wurtzite BeO in P6_3mc, (11-20) face, film 10.8 angstroms in thickness | PBE | electron affinity 1.34 eV [measured: BeO (P63mc): electron affinity 1.5 eV]
BiSbSe3 in R3m, free-standing 2D crystal, thickness of 3 layers | HSE06 (remark: doubtful) | electron affinity 5.09 eV
vacancy-ordered double perovskite Rb2TeCl6, (111) face, film 6.1 angstroms in thickness | PBE | electron affinity 3.47 eV
gallium sulfide GaS in R-3m, free-standing 2D crystal, thickness 1 layer | PBE0@PBE | electron affinity 3.11 eV
Sb2Te3 in R-3m, free-standing 2D crystal, thickness of 3 layers | PBE+D3(BJ) | electron affinity 4.30 eV
Sc2InN3 in I4/mmm, (110) surface, 4.6 Å film | PBE | electron affinity 3.09 eV
ordered Zr0.5Ti0.5O2 in I-4m2, (100) face, film 9.7 angstroms in thickness | PBE | electron affinity 4.14 eV
InGaSe2 in P-3m1, sheet, 3 layers | r²SCAN+D4 (remark: doubtful) | electron affinity 4.57 eV
chromium chloride CrCl3, free-standing 2D crystal | WC | electron affinity 4.70 eV
chalcopyrite AgInS2 in I-42d, (110) surface, 8.4 Å film | PBE | electron affinity 4.64 eV
MgGeO3 in C2/m, (100) surface, 18.5 Å film | PBEsol | electron affinity 5.14 eV
Sb2AsS2 in C2/m, (110) surface, 14.7 Å film | PBEsol | electron affinity 4.84 eV
Mg4GaBi intermetallic in R-3m, (11-20) face, film 4.7 angstroms in thickness | PBEsol | electron affinity 3.55 eV
WSTe in P-3m1, free-standing 2D crystal, thickness of 3 layers | rev-vdW-DF2 (remark: doubtful) | electron affinity 3.50 eV
magnesium tin nitride MgSnN2 in R3m, (11-20) face, film 3.4 angstroms in thickness | PBE+D3(BJ) | electron affinity 4.15 eV
Ga3PAs2 in I-4m2, (100) surface, 4.0 Å film | PBEsol+D3 | electron affinity 3.79 eV